Simulation summary

Ti₅Co₄Cu (No. 123), (110) slab, 8.3 Å film | DFT (r2SCAN) (remark: doubtful) | E_vac − EF: 4.08 eV
Sc₄HfN₄ (No. 166), (10-11) slab, 8.2 Å film | DFT-PBEsol | E_vac − EF: 3.49 eV
Fe₅Pt₂Pd₂Ni (No. 99), (110) slab, 3.7 Å film | HSE12 | E_vac − EF: 4.68 eV
BaPt2CuGa4 (R-3m), (10-10) surface, 4.9 Å film | r2SCAN-L | E_vac − EF: 3.77 eV
SrLa2Sn2 (P4/mbm), (100) surface, 13.5 Å film | AM05 | E_vac − EF: 3.00 eV
BaCrS₃ (No. 194), (10-10) slab, 17.1 Å film | hybrid DFT (HSE06) | E_vac − EF: 4.50 eV
FeCoNi₃ (No. 63), (001) slab, 6.9 Å film | BEEF-vdW | E_vac − EF: 4.83 eV
MnFe2Co3 (P4/mmm), (110) surface, 8.0 Å film | hybrid DFT (HSE06) | E_vac − EF: 4.33 eV
ZrSeTe, 2D slab | DFT-PBEsol | E_vac − EF: 5.07 eV
YRe₄Si₂ (No. 136), (001) slab, 8.2 Å film | HSE12s | E_vac − EF: 4.58 eV
Pt₃Cu (No. 123), (110) slab, 3.9 Å film | DFT (r2SCAN) | E_vac − EF: 5.60 eV
LaRhSn₂ (No. 63), (001) slab, 4.6 Å film | DFT-PBEsol | E_vac − EF: 3.88 eV